| Formula | Method | Distance to the nearest Mo atom (at the easiest hop's saddle) [Å] | Height above the clean surface's outermost atom (at the easiest hop's saddle) [Å] | Bader charge (at the easiest hop's saddle) [e] | Magnitude of its Hirshfeld spin moment (at the easiest hop's saddle) [μB] |
|---|---|---|---|---|---|
| single Mo atom adsorbed on Mo(110) | r2SCAN+rVV10 | 2.33 | 1.83 | -0.07 | 0.00 |